DFT results

crystal; symmetry; system; theory; remark; isotropic ¹H hyperfine coupling a [MHz]; axial ¹H hyperfine coupling b (A∥ = a + 2b) [MHz]; net spin on the atom (in its Voronoi cell) [electrons]
hafnium(IV) oxide; Pca2_1; complex formed by an interstitial H atom and Ti at the Hf position, charge -2, spin 1/2, about C1 symmetry, nucleus: H with 3 Hf at 1.95 to 2.54 Å and 2 O at 2.12 to 2.14 Å, part of the defect, 2.62 Å from the atom with the most spin; DD-PBE0 on HSE06 geometries; the electron may be partly the host's own; -1.19; 4.85; 0.008